Calculated properties

We ran r2SCAN+U on cubic perovskite VSrO3 and found that its pressure shift rate of the highest-frequency vibrational mode is 5.5 cm-1/GPa, its Grüneisen constant of the highest-frequency vibration is 1.95, its minimum phonon Gruneisen parameter with a low-frequency cutoff of 50 cm-1 is 0.75 and its bulk modulus B is 196 GPa.
When GaAlSb2 (R3m) is calculated with r2SCAN+rVV10, the pressure shift rate of the highest-frequency vibrational mode is 6.7 cm-1/GPa, the Grüneisen constant of the highest-frequency vibration is 1.17, the minimum phonon Gruneisen parameter with a low-frequency cutoff of 50 cm-1 is 0.9 and the bulk modulus B is 57 GPa.
We ran r2SCAN+U on jarosite (KFe3S2O14H6) and found that its pressure shift rate of the highest-frequency vibrational mode is -15.1 cm-1/GPa, its Grüneisen constant of the highest-frequency vibration is -0.20, its minimum phonon Gruneisen parameter with a low-frequency cutoff of 50 cm-1 is -1.3 and its bulk modulus B is 49 GPa.
We ran r²SCAN on Zr4RhZn (P4/mmm) and found that its pressure shift rate of the highest-frequency vibrational mode is 2.2 cm-1/GPa, its Grüneisen constant of the highest-frequency vibration is 1.18, its minimum phonon Gruneisen parameter with a low-frequency cutoff of 50 cm-1 is 1.18 and its bulk modulus B is 120 GPa.
We ran r²SCAN on YbPdGa2 (Cmcm) and found that its pressure shift rate of the highest-frequency vibrational mode is 4.4 cm-1/GPa, its Grüneisen constant of the highest-frequency vibration is 1.85, its minimum phonon Gruneisen parameter with a low-frequency cutoff of 50 cm-1 is 1.5 and its bulk modulus B is 89 GPa.
When Mn2SiO4 olivine is calculated with r2SCAN+U, the pressure shift rate of the highest-frequency vibrational mode is 5.3 cm-1/GPa, the Grüneisen constant of the highest-frequency vibration is 0.71, the minimum phonon Gruneisen parameter with a low-frequency cutoff of 50 cm-1 is -0.2 and the bulk modulus B is 127 GPa. Experiment gives Mn2SiO4 (Pnma) a bulk modulus of 129 GPa.
When Sn2Sr5P6 (Pbam, orthorhombic) is calculated with r2SCAN+rVV10, the pressure shift rate of the highest-frequency vibrational mode is 5.3 cm-1/GPa, the Grüneisen constant of the highest-frequency vibration is 0.80, the minimum phonon Gruneisen parameter with a low-frequency cutoff of 50 cm-1 is 0.4 and the bulk modulus B is 50 GPa.
We ran r²SCAN on AgBO2 (I-42d) and found that its pressure shift rate of the highest-frequency vibrational mode is 5.0 cm-1/GPa, its Grüneisen constant of the highest-frequency vibration is 1.08, its minimum phonon Gruneisen parameter with a low-frequency cutoff of 50 cm-1 is 0.72 and its bulk modulus B is 209 GPa.
When RuSmSi (P4/nmm, tetragonal) is calculated with r²SCAN, the pressure shift rate of the highest-frequency vibrational mode is 3.1 cm-1/GPa, the Grüneisen constant of the highest-frequency vibration is 0.82, the minimum phonon Gruneisen parameter with a low-frequency cutoff of 50 cm-1 is 0.35 and the bulk modulus B is 91 GPa.
We ran r²SCAN on Si7C (P-43m, cubic) and found that its pressure shift rate of the highest-frequency vibrational mode is 7.9 cm-1/GPa, its Grüneisen constant of the highest-frequency vibration is 1.50, its minimum phonon Gruneisen parameter with a low-frequency cutoff of 50 cm-1 is -1.45 and its bulk modulus B is 113 GPa.
We ran r²SCAN on Pb3O4 (P42/mbc, tetragonal) and found that its pressure shift rate of the highest-frequency vibrational mode is 6.7 cm-1/GPa, its Grüneisen constant of the highest-frequency vibration is 0.55, its minimum phonon Gruneisen parameter with a low-frequency cutoff of 50 cm-1 is -2.4 and its bulk modulus B is 46 GPa.
When FeZrSi (Pnma, orthorhombic) is calculated with r²SCAN, the pressure shift rate of the highest-frequency vibrational mode is 4.0 cm-1/GPa, the Grüneisen constant of the highest-frequency vibration is 1.55, the minimum phonon Gruneisen parameter with a low-frequency cutoff of 50 cm-1 is 1.3 and the bulk modulus B is 150 GPa.
We ran r²SCAN on YCo(CN)6 (P63/mmc) and found that its pressure shift rate of the highest-frequency vibrational mode is 13.3 cm-1/GPa, its Grüneisen constant of the highest-frequency vibration is 0.32, its minimum phonon Gruneisen parameter with a low-frequency cutoff of 50 cm-1 is -21.2 and its bulk modulus B is 55 GPa.
When Co2FeB (Pnma, orthorhombic) is calculated with r²SCAN, the pressure shift rate of the highest-frequency vibrational mode is 3.9 cm-1/GPa, the Grüneisen constant of the highest-frequency vibration is 1.43, the minimum phonon Gruneisen parameter with a low-frequency cutoff of 50 cm-1 is 0.6 and the bulk modulus B is 233 GPa.
We ran r²SCAN on SnMg2GeP4 (I-4, tetragonal) and found that its pressure shift rate of the highest-frequency vibrational mode is 8.3 cm-1/GPa, its Grüneisen constant of the highest-frequency vibration is 1.46, its minimum phonon Gruneisen parameter with a low-frequency cutoff of 50 cm-1 is -1.3 and its bulk modulus B is 67 GPa.
We ran r²SCAN on PdK2F6 (P-3m1, trigonal) and found that its pressure shift rate of the highest-frequency vibrational mode is 6.0 cm-1/GPa, its Grüneisen constant of the highest-frequency vibration is 0.33, its minimum phonon Gruneisen parameter with a low-frequency cutoff of 50 cm-1 is 0.18 and its bulk modulus B is 32 GPa.